[SOGGA] AsBaO6Rh (P312, no. 149): softest optical mode frequency at q = 0 (negative if unstable) = 90.79 cm-1
[hybrid DFT (HSE06)] Ni2PdW (I-4m2, no. 119): softest optical mode frequency at q = 0 (negative if unstable) = 147.8 cm-1